First-principles data

We ran transition-state theory on optB88-vdW//r²SCAN+rVV10 (no better than guessing on published processes) on the initial uptake of MoF6 with no inhibitor on bare Mo(110) versus amorphous Al2O3 with 7.2 F per nm² (at 10 Pa precursor) (remark: r2SCAN+rVV10 missed its lab check on sticking probabilities; first steps on ideal surfaces, not a film's selectivity; one patch of a glass that a learned potential made; the slab has a lower form; this approach missed its lab check on selectivity; uptake on Mo(110) may be too high; uptake on fluorinated Al2O3 is rough) and found that its log10 of the uptake rate on Mo(110) over that on fluorinated Al2O3 (250 °C) is 0.0.